DFT results

Compound	Space group	Method	Remark	Formation energy from the elements [eV per atom]
KAgO2	C2/c	r2SCAN+D4	-	-0.77
CuHfN2	I41/amd	r²SCAN	-	-0.84
Zr₂NbMoC₃	No. 160	r2SCAN+D3(BJ)+SOC	-	-0.62
BaMg₂SbBi	No. 156	PET-OMAD-S (machine-learned potential)	-	-0.71
Ba₂CaSnSe₄	No. 10	GAM	doubtful: it includes the strain energy of another functional's geometry	-1.32
ordered GaTe₀.₂₅Se₀.₂₅S₀.₅	No. 8	PBEsol+D3(BJ)	doubtful: it includes the strain energy of another functional's geometry	-0.51
ordered TiZnIn₀.₅Ga₀.₅	No. 187	rVV10	doubtful: it includes the strain energy of another functional's geometry	-0.14
HfRhPtAu	No. 47	optB86b-vdW	-	-0.85